DFT results

When Ti<sub>3</sub>Au [P4/mmm] (+1% biaxial strain parallel to (001)) is calculated with HSE12s, the computed E<sub>gap</sub> is 0.00 eV. Experiment gives unstrained Ti3Au (A15, Pm-3n) a band gap of 0 eV (a metal, no gap).

We ran HSE06 on ScHfCuZn [P4mm] and found that its computed E<sub>gap</sub> is 0.00 eV.

When InGa<sub>2</sub>BP<sub>4</sub> [R3m] is calculated with LDA (remark: doubtful: the gap is so narrow that the bands may be crossed or inverted), the computed E<sub>gap</sub> is 0.14 eV.

We ran sX-LDA on MgCu<sub>2</sub>SiS<sub>2</sub>Se<sub>2</sub> [C2] and found that its computed E<sub>gap</sub> is 2.47 eV.

We ran r2SCAN on Na<sub>2</sub>SiP<sub>2</sub> [Ibam] and found that its computed E<sub>gap</sub> is 1.16 eV.

We ran r2SCAN on Ba<sub>4</sub>Au<sub>4</sub>BiSb<sub>3</sub> [P-43m] and found that its computed E<sub>gap</sub> is 0.00 eV.

When Cd<sub>2</sub>Pb<sub>2</sub>P<sub>3</sub>Sb [C2] is calculated with TASK, the computed E<sub>gap</sub> is 0.00 eV.

We ran GW (G0W0@r2SCAN) on MgGaAlSeSTe<sub>2</sub> [P1] (+1% biaxial strain parallel to (010)) and found that its computed E<sub>gap</sub> is 3.15 eV.

When CsNaH<sub>2</sub>I<sub>4</sub> [I422] is calculated with HSE06, the computed E<sub>gap</sub> is 3.89 eV.

We ran BLYP on TiRh<sub>2</sub> [Cmmm] and found that its computed E<sub>gap</sub> is 0.00 eV.

When CaFe<sub>2</sub>S<sub>4</sub> [I4/m] is calculated with evGW0@r2SCAN, the computed E<sub>gap</sub> is 3.54 eV.

We ran HSE06 on pseudowollastonite-type SrSiO<sub>3</sub> (-1.6% biaxial strain parallel to (100)) and found that its computed E<sub>gap</sub> is 6.48 eV.

We ran r2SCAN+D4 on 15R-ZnS [R3m] (+1.5% biaxial strain parallel to (0001)) (remark: doubtful: a label or description may not fit the structure that was computed) and found that its computed E<sub>gap</sub> is 2.72 eV. When unstrained ZnS (phase not stated) is measured, the band gap is 3.68 eV (bulk, approximate value).

When HfTa<sub>5</sub>Sn<sub>2</sub> [P-4m2] is calculated with r2SCAN, the computed E<sub>gap</sub> is 0.00 eV.

When Cu3N [Pm-3m] (+0.75% biaxial strain in the (001) plane) is calculated with HSE06, the computed E<sub>gap</sub> is 1.01 eV. Experimentally, unstrained Cu3N (anti-ReO3, Pm-3m) has an optical gap of 1.92 eV (UV-vis absorption).

We ran MS-B86bl on NaRbSeO<sub>4</sub> [I-4] and found that its computed E<sub>gap</sub> is 4.33 eV.